formula & space group & system & functional & mean outward displacement of first-shell atoms from the defect site [Å] & largest atomic shift in the host crystal [Å] \\
\hline
tetragonal Sr$_5$BiAs$_2$ & No. 140 & neutral strontium vacancy (4-fold site), periodic cell with 32 atoms & r2SCAN & 0.152 & 0.257 \\
trigonal RuNiCu & No. 156 & neutral nickel vacancy, periodic cell with 27 atoms & r2SCAN & -0.021 & 0.040 \\
Sc2NbZn & P4/mmm & neutral Sc-on-Nb antisite, 32-atom cell & r2SCAN & 0.055 & 0.084 \\
monoclinic In$_4$AsSb$_3$ & No. 6 & neutral arsenic vacancy, periodic cell with 32 atoms & r2SCAN & -0.291 & 0.899 \\
tetragonal ZnGa$_2$SnN$_4$ & No. 82 & neutral zinc-on-tin antisite, periodic cell with 40 atoms & r2SCAN & -0.037 & 0.060 \\
cubic Ca$_3$Ni$_4$Sn$_4$ & No. 217 & neutral calcium-on-tin antisite, periodic cell with 33 atoms & r2SCAN & 0.143 & 0.272 \\
monoclinic TiHf$_2$NbC$_4$ & No. 10 & neutral carbon vacancy (next to 3 Hf, 2 Nb and 1 Ti), periodic cell with 32 atoms & r2SCAN & 0.081 & 0.123 \\
HfPdZn4 & P4/mmm & neutral Pd-on-Zn antisite (8-fold site), 24-atom cell & r2SCAN & 0.045 & 0.140 \\
trigonal Pb$_4$Cd$_2$Se$_5$Te & No. 164 & neutral lead vacancy (site 2 of 2), periodic cell with 36 atoms & r2SCAN & 0.057 & 0.147 \\
trigonal Sc$_2$ZrCo$_3$ & No. 164 & neutral cobalt-on-zirconium antisite, periodic cell with 36 atoms & r2SCAN & -0.124 & 0.158 \\
monoclinic NbMo$_3$S$_3$Se$_5$ & No. 8 & neutral sulfur vacancy (next to 3 Mo), periodic cell with 24 atoms & r2SCAN+rVV10 & -0.010 & 0.060 \\
Ge3Si5 & I-42m & neutral Si vacancy (next to 3 Ge and 1 Si), 64-atom cell & r2SCAN & -0.155 & 0.222 \\
SnSi7Ge8 & Pmm2 & neutral Si vacancy (site 3 of 5), 32-atom cell & r2SCAN & -0.193 & 0.301 \\
rhombohedral Ge$_3$Bi$_2$S$_6$ & No. 160 & neutral sulfur vacancy (site 1 of 6), periodic cell with 33 atoms & r2SCAN+rVV10 & 0.094 & 0.670 \\
Ag2In2SiS6 & Cc & neutral S vacancy (site 1 of 6), 44-atom cell & HSE06 & 0.249 & 0.908 \\
monoclinic K$_2$AuAsS$_4$ & No. 11 & neutral potassium vacancy (11-fold site), periodic cell with 32 atoms & r2SCAN & 0.030 & 0.175 \\
orthorhombic BaLaNO & No. 29 & neutral lanthanum vacancy, periodic cell with 32 atoms & HSE06 & 0.405 & 0.664 \\
Ca2YAg & P4mm & neutral Y vacancy, 32-atom cell & r2SCAN & 0.225 & 3.004 \\
rhombohedral indium(I) sulfide & No. 166 & neutral sulfur vacancy, periodic cell with 24 atoms & PBEsol & -0.329 & 0.408 \\
cubic TiRuNiAl & No. 216 & neutral titanium-on-nickel antisite, periodic cell with 32 atoms & r2SCAN & 0.046 & 0.066 \\
hexagonal Mg$_{15}$Sc & No. 187 & neutral magnesium vacancy (site 5 of 5), periodic cell with 48 atoms & r2SCAN & -0.026 & 0.079 \\
AgH2SO5 & P-1 & neutral Ag vacancy (site 2 of 2), 36-atom cell & r2SCAN & 0.189 & 0.862 \\
tetragonal In$_{12}$GaSn$_3$ & No. 123 & neutral indium vacancy (site 3 of 5), periodic cell with 32 atoms & r2SCAN & -0.092 & 0.222 \\
hexagonal Zr$_3$CN$_2$ & No. 187 & neutral zirconium vacancy (site 3 of 4), periodic cell with 36 atoms & r2SCAN & 0.104 & 0.108 \\
monoclinic Ga$_8$PAs$_4$Sb$_3$ & No. 8 & neutral antimony-on-gallium antisite (site 5 of 8), periodic cell with 32 atoms & r2SCAN & 0.213 & 0.560 \\
Mg2AgInS4 & Cm & neutral Mg vacancy (site 2 of 2), 32-atom cell & r2SCAN & 0.020 & 0.250 \\
Sn2Si2Ge3 & P1 & neutral Si vacancy (site 3 of 4), 42-atom cell & PBEsol & -0.487 & 1.474 \\
spinel magnesium indium selenide & - & neutral magnesium vacancy, periodic cell with 28 atoms & r2SCAN & -0.048 & 0.060 \\
Y4FeZn3 & P4/mmm & neutral Zn-on-Fe antisite, 32-atom cell & r2SCAN & 0.031 & 0.043 \\
CaRhGe2 & C2/m & neutral Ge-on-Rh antisite, 32-atom cell & r2SCAN & 0.159 & 0.289 \\
Ga4AlAs5 & I-4m2 & neutral Ga-on-Al antisite, 50-atom cell & r2SCAN & 0.000 & 0.003 \\
BaBe2ZnB2O6F2 & P-3 & B(Be)⁰ center, supercell size: 42 atoms & r2SCAN & -0.145 & 0.174 \\